DFT results

## Ca2Ti3O8 in C2/m
r2SCAN+rVV10 results
enthalpy of formation: -3.46 eV atom⁻¹

## Ti4NiC2 in I4/mmm
DFT-r2SCAN results
volume per atom: 12.4 Å³/atom

## Sr3W2O9 in C2/c
DFT-HSE06 results
calculated E_g (direct): 4.32 eV

## Cu8Ga (301) in I4/mmm
r2SCAN+rVV10 results
surface energy: 1.72 J m-2